First-principles data

Within DFT-HSE06, O-site N (N_O) in Ra2CaPtO6 [Fm-3m] (sublattice concentration 1/24) (remark: doubtful: the cells may differ in a second way, such as a distortion that only some of them made, so their differences needn't come from the stated change) is found to have a ΔE_sub of 3.24 eV.
Within DFT-PBEsol, Fe6BSi2 [P-62m] is found to have an elastic tensor component C44 of 148.9 GPa, a maximum zone-centre phonon frequency ω_max of the modelled cell of 635.6 1/cm, a Poisson's ratio from the Hill-averaged bulk and shear moduli of 0.304, an aggregate compressional wave velocity V_P of 7.049 km s⁻¹, a polycrystalline shear wave velocity of 3.739 km s⁻¹ and an elastic Debye temperature θ_D of 570.3 K.